Computed values

NaBiSn2O6 (space group R3, No. 146), Sb_Sn center (site 2 of 2), substitution level 1/6
functional: GGA-PBEsol
remark: doubtful
substitution energy E_sub: 1.34 eV

SiGe2C (space group P-4m2, No. 115), Ga_Si center, substitution level 1/8
functional: rSCAN
remark: doubtful: it includes the strain energy of another functional's geometry
substitution energy E_sub: 0.44 eV

Si5C (space group I-4m2, No. 119), N_C center, substitution level 1/5
functional: BLYP
remark: doubtful: it includes the strain energy of another functional's geometry
substitution energy E_sub: -0.11 eV

WC-type NbN, niobium-site vanadium, substitution level 1/18
functional: GGA-PBEsol
substitution energy E_sub: 0.35 eV

Hf2Zr3NbN6 (space group P3m1), Ta substituting for Nb, 1 in 4
functional: SevenNet-l3i5 (machine-learned potential)
substitution energy E_sub: -0.15 eV

Ta2WRu (space group P4/mmm, No. 123), Hf_Ta center, substitution level 1/16
functional: r²SCAN
substitution energy E_sub: -0.17 eV

MnB2 (space group P6/mmm, No. 191), Zr_Mn center, substitution level 1/8
functional: GGA-PBE
remark: doubtful: it includes the strain energy of another functional's geometry
substitution energy E_sub: -0.58 eV

HfSn3O8 (space group C2/m), S substituting for O (site 3 of 3), 1 in 16
functional: DFT-LDA
substitution energy E_sub: 4.14 eV

Ge3N4 (space group I-43d, No. 220), O_N center, substitution level 1/16
functional: MACE-MPA-0 (machine-learned potential)
substitution energy E_sub: -1.95 eV

CdGa2GeN4 (space group I-4), Hg substituting for Cd, under +1.5% of biaxial strain in the (001) plane, 1 in 4
functional: DFT-LDA
remark: doubtful: it includes the strain energy of another functional's geometry
substitution energy E_sub: 1.18 eV

rhombohedral Cr2S3 (space group R-3, No. 148), Br_S center, substitution level 1/18
functional: GGA-PBE
remark: doubtful: it includes the strain energy of another functional's geometry
substitution energy E_sub: 0.45 eV

Li3N-type Na3N, C_N center, substitution level 1/8
functional: SevenNet-l3i5 (machine-learned potential)
substitution energy E_sub: 2.32 eV